{"compound": "Ni(dmap) adsorbed on Ni/Si-terminated NiSi(111) precovered with 13.0 Si per nm²", "system": "1.54 nm² cell, dmap: 1-dimethylamino-2-propoxide", "method": "rev-vdW-DF2", "remark": "the surface itself rearranges; the search may have missed a lower arrangement of the layer", "shortest interfacial Ni–Si bond, adsorbate Ni to surface Si [Å]": 2.22, "shortest interfacial O–Si bond, adsorbate O to surface Si [Å]": 1.68, "maximum C-C bond length within the adsorbate [Å]": 1.53, "C–O bond distance in the adsorbate [Å]": 1.43, "Ni–N bond distance in the adsorbate [Å]": 2.10, "length of the longest C-N bond within the adsorbed species [Å]": 1.49}